With r2SCAN+rVV10//rev-vdW-DF2, we obtain for chlorine transfer from adsorbed SiCl₂ to the Si-terminated TiSi(210) surface (b < c < a setting) to form adsorbed SiCl (remark: not checked against measurements) a reaction energy (each species adsorbed separately) of 0.02 eV.
With ωB97M-V//ωB97X-D3(BJ), we obtain for the gas-phase dissociation Zr(MeCp)2Me(OMe)⁺ → Zr(MeCp)2Me + OCH3⁺ (rearranged) (remark: not checked against measurements) a dissociation energy at 0 K of 4.11 eV.
Calculations on the ionizing electron–V(SH)₃ collision in the gas phase that yields the V(SH)₂ cation, a neutral SH fragment and 2 free electrons with r2SCAN-D4//ωB97X-D3(BJ) (remark: not checked against measurements) yield a thermochemical threshold energy at 0 K of 10.92 eV.
With r2SCAN meta-GGA, we obtain for a Ga atom (bonded to 4 O; 2.86 Å from the defect) at interstitial H (charge -1; as a hydroxyl; nearest metals Zn at 2.4 Å, Zn at 2.5 Å, Ga at 2.8 Å, Ga at 2.9 Å and Zn at 2.9 Å) in amorphous indium gallium zinc oxide with an atomic ratio of In:Ga:Zn = 1:3:6 (remark: such values missed their lab check; a learned potential made the glass; it may ionize in a larger cell; metals trap two of the electrons, and in HSE06 such forms are almost never as stable as charge +1) a quadrupole coupling C_Q of ⁷¹Ga of 18.4 MHz and a field-gradient asymmetry η of 0.59.
With HSE06-D3(BJ)//r2SCAN+rVV10, we obtain for the reaction InCl3(N2H4)* + N2H4(g) → InCl3(N2H4)2* at a top In atom (originally bonded to 5 O) on clean bixbyite In₂O₃(111) (simulation cell with a 1.78 nm² cross-section parallel to the surface) (remark: not checked against measurements; a state may be metastable) a reaction energy of the ligand's uptake of -1.32 eV.
Calculations on the gas-phase dissociative ionization e⁻ + SnMe3(O2CH) → SnMe2(O2CH)⁺ + CH3 + 2 e⁻ with PBE0-D3(BJ)//ωB97X-D3(BJ) (remark: not checked against measurements) yield a thermochemical threshold energy at 0 K of 9.03 eV.
With RPBE on r2SCAN geometries, we obtain for one impact of a neutral 6.8 eV Xe atom on bare Pt(111) surface (θ_i = 30° from the normal, impact parameters b_1 = 1.27 Å and b_2 = 1.59 Å (both top-layer Pt), T_s = 0 K, at F_max on the projectile) (remark: not checked against measurements; one trajectory, not a mean) a potential energy (relative to the slab at rest and the projectile far away) of 4.36 eV.
Calculations on a vacant hafnium site in orthorhombic hafnium oxide (HfO₂) (Pca2₁, orthorhombic) (total spin moment of 0 μB in the -2 charge state and 1 μB in the -3 charge state, with a metastable structure in the -3 charge state) with HSE06 hybrid DFT (remark: a lower electronic state was found; one charge is never the lowest (negative U); one vibration describes it poorly; such values missed their lab check) yield a Huang Rhys factor (charge -2, from the geometry of charge -3) of 34, an effective phonon energy (charge -2, along the -2/-3 configuration coordinate) of 84 meV and an effective phonon energy (charge -3, along the -2/-3 configuration coordinate) of 47 meV.